## hexagonal Si1 Sn1 in P63mc, at 2 GPa
PBEsol results
change in cell volume: -2.964 %

## trigonal Pt2 Se3 Te1 in P3m1, at 2 GPa
r2SCAN+D3(BJ) results
change in cell volume: -4.346 %

## orthorhombic gallium in Cmcm, at 9 GPa
PBEsol results
change in cell volume: -10.51 %

## tetragonal magnesium sulfide in P42/mnm, at 2 GPa
r2SCAN results
change in cell volume: -3.474 %